Simulation summary

B2 ruthenium aluminide (space group Pm-3m) (+2.4% biaxial strain parallel to (001), zero out-of-plane strain) was studied in DFT (r2SCAN), where its mean distance to the nearest neighbour equals 2.624 Å, its shortest distance from Ru to its first shell of neighbours equals 2.624 Å and its longest distance from Ru to its first shell of neighbours equals 2.624 Å.

GeSi2O6 (space group C222) (lattice fixed to that of SnSi2O6) was studied in DFT (PBE), where its mean distance to the nearest neighbour equals 1.675 Å and its mean distance from the Ge site to its 4 nearest neighbours equals 1.792 Å.

Within DFT (PBEsol), Ni3Al4 (space group C2/m) (+2.25% shear strain between [001] and [010]) is found to have a mean distance to the nearest neighbour of 2.388 Å, a shortest distance from Al to its first shell of neighbours of 2.374 Å and a longest distance from Al to its first shell of neighbours of 2.497 Å.

Within DFT (PBEsol), La2ScTiO6 (space group Pm) (on the lattice of La2LuScO6) is found to have a mean distance to the nearest neighbour of 2.095 Å and a mean distance from the Ti site to its 5 nearest neighbours of 2.002 Å.

TaNb3C4 (space group P3m1) (on the lattice of TaNb3N4) was studied in DFT (PBEsol), where its mean distance to the nearest neighbour equals 2.038 Å and its mean distance from the C site to its 4 nearest neighbours equals 2.047 Å.

Within PBE+D3(BJ), SnMoSe4 (space group P21/m) (under +1.5% shear between [010] and [100]) is found to have a mean distance to the nearest neighbour of 2.609 Å, a shortest distance from Sn to its first shell of neighbours of 2.657 Å and a longest distance from Sn to its first shell of neighbours of 2.679 Å.

Within rev-vdW-DF2, Ge8SSe3Te4 (space group Pm) (under uniaxial strain of +2.4% in the [010] direction, other dimensions fixed) is found to have a mean distance to the nearest neighbour of 2.625 Å, a shortest distance from S to its first shell of neighbours of 2.412 Å and a longest distance from S to its first shell of neighbours of 2.585 Å.

Within DFT (PBE), Zr3Ge3N8 (space group Imm2) (under uniaxial strain of +2% in the [001] direction, other dimensions fixed) is found to have a mean distance to the nearest neighbour of 1.992 Å, a shortest distance from Zr to its first shell of neighbours of 2.060 Å and a longest distance from Zr to its first shell of neighbours of 2.308 Å.

CdPtF6 (space group R-3) (lattice fixed to that of ZnPtF6) was studied in DFT (PBE), where its mean distance to the nearest neighbour equals 1.990 Å and its mean distance from the Cd site to its 6 nearest neighbours equals 2.240 Å.

Within PBE+D3(BJ), MoSSe (space group P-6m2) (under +3.6% shear between [1-100] and [11-20]) is found to have a mean distance to the nearest neighbour of 2.451 Å, a shortest distance from Mo to its first shell of neighbours of 2.399 Å and a longest distance from Mo to its first shell of neighbours of 2.528 Å.

AgCrS2 (silver chromium disulfide) (space group R-3m) (lattice fixed to that of AuCrS2) was studied in DFT (PBEsol), where its mean distance to the nearest neighbour equals 2.316 Å and its mean distance from the Ag site to its 2 nearest neighbours equals 2.307 Å.

Within DFT (LDA), Y2HfSiO7 (space group Cm) (+1% uniaxial strain along [001], other dimensions held) is found to have a mean distance to the nearest neighbour of 1.843 Å, a shortest distance from Si to its first shell of neighbours of 1.632 Å and a longest distance from Si to its first shell of neighbours of 1.672 Å.

Within DFT (PBEsol), SnGe2Si3N8 (space group C2/m) (under uniaxial strain of +3.6% in the [100] direction, other dimensions fixed) is found to have a mean distance to the nearest neighbour of 1.879 Å, a shortest distance from Si to its first shell of neighbours of 1.810 Å and a longest distance from Si to its first shell of neighbours of 2.013 Å.

Within DFT (PBEsol), AlInN2 (space group Cmmm) (on the lattice of ScInN2) is found to have a mean distance to the nearest neighbour of 2.198 Å and a mean distance from the Al site to its 6 nearest neighbours of 2.219 Å.

Within DFT (PBEsol), ScAl2N3 (space group P63mc) (under +3.38% shear between [1-100] and [11-20]) is found to have a mean distance to the nearest neighbour of 1.919 Å, a shortest distance from Sc to its first shell of neighbours of 1.999 Å and a longest distance from Sc to its first shell of neighbours of 2.143 Å.

Within DFT (PBEsol), YPt2InAs (space group P4/nmm) (lattice fixed to that of YPt2InSb) is found to have a mean distance to the nearest neighbour of 2.760 Å and a mean distance from the As site to its 4 nearest neighbours of 2.553 Å.

Within DFT (PBE), MnFePtPd (space group P4mm) (on the lattice of MnFePtNi) is found to have a mean distance to the nearest neighbour of 2.584 Å and a mean distance from the Pd site to its 14 nearest neighbours of 2.768 Å.

MgAlPO5 (space group P21/c) (under +2.25% shear between [010] and [001]) was studied in DFT (PBEsol), where its mean distance to the nearest neighbour equals 1.651 Å, its shortest distance from P to its first shell of neighbours equals 1.538 Å and its longest distance from P to its first shell of neighbours equals 1.548 Å.

HfTiO4 (hafnium titanate) (space group I41/a) (lattice fixed to that of HfZrO4) was studied in DFT (PBEsol), where its mean distance to the nearest neighbour equals 1.917 Å and its mean distance from the Ti site to its 4 nearest neighbours equals 1.864 Å.

Within DFT (PBE), WCrN2 (space group P-3m1) (lattice fixed to that of WMoN2) is found to have a mean distance to the nearest neighbour of 2.161 Å and a mean distance from the Cr site to its 6 nearest neighbours of 2.136 Å.

Mo4Cr4CN7 (space group P3m1) (+2.4% biaxial strain parallel to (0001), zero out-of-plane strain) was studied in DFT (PBE) (remark: doubtful), where its mean distance to the nearest neighbour equals 2.111 Å, its shortest distance from Cr to its first shell of neighbours equals 2.067 Å and its longest distance from Cr to its first shell of neighbours equals 2.097 Å.

A sheet of WO2 (tungsten dioxide) was studied in DFT (r2SCAN), where its mean distance to the nearest neighbour equals 2.035 Å, its height between the outermost atoms equals 2.451 Å, its lattice constant a equals 2.815 Å and its mean distance from the O site to its 3 nearest neighbours equals 2.035 Å.

Within DFT (PBE), ZrVC2 (space group R-3m) (under uniaxial strain of -3.6% in the [11-20] direction, other dimensions fixed) is found to have a mean distance to the nearest neighbour of 2.141 Å, a shortest distance from C to its first shell of neighbours of 2.098 Å and a longest distance from C to its first shell of neighbours of 2.296 Å.

Within DFT (PBE), HfTiSe4 (space group Pc) (lattice fixed to that of HfTiS4) is found to have a mean distance to the nearest neighbour of 2.485 Å and a mean distance from the Se site to its first shell of neighbours of 2.593 Å.

A sheet of Ga4TeSeS2 was studied in DFT (r2SCAN), where its mean distance to the nearest neighbour equals 2.397 Å, its height between the outermost atoms equals 5.021 Å, its lattice constant a equals 3.768 Å, its lattice constant b equals 6.481 Å and its mean distance from the Ga site to its 4 nearest neighbours equals 2.450 Å.

Y2Sc5N7 (space group Immm) (under +3% shear between [010] and [001]) was studied in DFT (PBEsol), where its mean distance to the nearest neighbour equals 2.254 Å, its shortest distance from Sc to its first shell of neighbours equals 2.218 Å and its longest distance from Sc to its first shell of neighbours equals 2.326 Å.

Within DFT (PBE), GeYSbS4 (space group I-4m2) (lattice fixed to that of GeInSbS4) is found to have a mean distance to the nearest neighbour of 2.693 Å and a mean distance from the Y site to its 6 nearest neighbours of 2.711 Å.

A sheet of Ge2SSe (isotropic in-plane strain of +1.2%) was studied in DFT (PBE), where its mean distance to the nearest neighbour equals 2.470 Å, its height between the outermost atoms equals 2.489 Å, its shortest distance from Ge to its first shell of neighbours equals 2.399 Å and its longest distance from Ge to its first shell of neighbours equals 2.638 Å.

Within DFT (PBEsol), a sheet of W2S3Se (+0.75% biaxial strain in its plane) is found to have a mean distance to the nearest neighbour of 2.422 Å, a height between the outermost atoms of 3.273 Å, a shortest distance from W to its first shell of neighbours of 2.397 Å and a longest distance from W to its first shell of neighbours of 2.528 Å.

ScFeGe (space group P-62m) (under uniaxial strain of +1.6% in the [0001] direction, other dimensions fixed) was studied in DFT (PBE), where its mean distance to the nearest neighbour equals 2.597 Å, its shortest distance from Fe to its first shell of neighbours equals 2.488 Å and its longest distance from Fe to its first shell of neighbours equals 2.583 Å.

SbInSeTe2 (space group R3m) (lattice fixed to that of SbGaSeTe2) was studied in PBE+D3(BJ), where its mean distance to the nearest neighbour equals 2.892 Å and its mean distance from the In site to its 6 nearest neighbours equals 2.864 Å.

Within DFT (PBE), ScGaAl2N4 (space group Pm) (+3.6% shear strain between [001] and [010]) is found to have a mean distance to the nearest neighbour of 1.928 Å, a shortest distance from Ga to its first shell of neighbours of 1.928 Å and a longest distance from Ga to its first shell of neighbours of 1.998 Å.